formula & space group & case & method & remark & result \\
\hline
monoclinic MoO$_6$Si$_2$ & C2/c, no. 15 & (001) surface, 4.9 Å film & DFT (r2SCAN) & - & computed smallest direct gap 0.304 eV \\
tetragonal BeN$_2$OSr$_3$ & P4/mmm, no. 123 & $\mathrm{Li_{Be}}$ defect, 1 in 4 & DFT (PBEsol) & doubtful: the moment doesn't fit the electron count, so bands are partly filled on this k-mesh & computed width of the largest electronic gap close to E$_F$ 0.874 eV; computed E$_{LUMO}$ − E$_{HOMO}$ 0.000 eV \\
trigonal Pd$_7$Pt$_4$Rh & P$\bar{3}$m1, no. 164 & $\mathrm{Zn_{Pd}}$ defect (site 4 of 4), 3.57% Zn & mBEEF & - & density of states within about 0.4 eV of the Fermi energy 1.485 states/eV per atom \\
NaCl-type indium monotelluride & - & $\mathrm{Fe_{In}}$ defect, 1 in 16 & DFT (r2SCAN) & doubtful: the run may have ended in a false, metastable or unconverged electronic or spin state & substitution energy E$_{sub}$ 1.27 eV \\
Ba2SrReO6 & C2/m & (010) surface, 6.0 Å film & HSE03 & - & computed energy band gap 0.00 eV \\
hexagonal InNi$_6$Sn & P$\bar{6}$m2, no. 187 & $\mathrm{Pd_{Ni}}$ defect (site 2 of 2), 1 in 18 & DFT (PBEsol) & - & density of states within about 0.4 eV of the Fermi energy 1.085 states/eV per atom \\
wolframite-type scandium tantalate & - & $\mathrm{Nb_{Sc}}$ defect, 1 in 4 & HLE17 & - & net spin magnetic moment per cell 1.996 μ_B; maximum local spin moment 1.433 μ_B \\
Ca3FeN3 & P63/m & neutral Fe vacancy, 28-atom cell & DFT (r2SCAN) & - & average nearest-neighbor outward relaxation at the defect site 0.400 Å; maximum displacement of a host atom from its unrelaxed position 0.404 Å \\
MnP-type tungsten phosphide & - & $\mathrm{Cd_{W}}$ defect, 1 in 16 & OFR2 & - & density of states within about 0.4 eV of the Fermi energy 0.471 states/eV per atom \\
trigonal Mo$_3$NbSe$_4$Te$_4$ & P3m1, no. 156 & $\mathrm{I_{Te}}$ defect (site 2 of 4), 6.25% I & HISS & - & density of states within about 0.4 eV of the Fermi energy 0.170 states/eV per atom \\
L12 FePt$_3$ & - & $\mathrm{Sc_{Pt}}$ defect, 16.7% Sc & r²SCAN+SOC & not the ground state & density of states within about 0.4 eV of the Fermi energy 0.607 states/eV per atom; net spin magnetic moment per cell 7.428 μ_B; maximum local spin moment 3.237 μ_B; maximum absolute m$_{orb}$ over all atomic sites 0.091 μ_B \\
cubic IrLiSbSc & F$\bar{4}$3m, no. 216 & (110) surface, 6.8 Å film & hybrid DFT (HSE06) & - & computed energy band gap 0.00 eV \\
In3AlN3As & P3m1 & S substituting for As, 1 in 4 & DFT (r2SCAN) & - & substitution energy E$_{sub}$ -1.58 eV \\
BiCaMg & - & (100) surface slab, about 9 Å thick (on the ordered crystal's own axes), with Ba for the outermost Ca & rMS-RPBEl & - & density of states within about 0.2 eV of the Fermi energy 0.467 states/eV per atom \\
Ti3NbAl8 & Cm & - & DFT (r2SCAN) & - & density of states within about 0.4 eV of the Fermi energy 0.405 states/eV per atom; mixing energy relative to TiAl$_2$ and NbAl$_2$ in the Cmmm structure -6.079 meV per atom \\
monoclinic GeS$_3$Sn & P2$_1$/c, no. 14 & 2D form, 1 layer & sX-LDA & - & IP 6.11 eV \\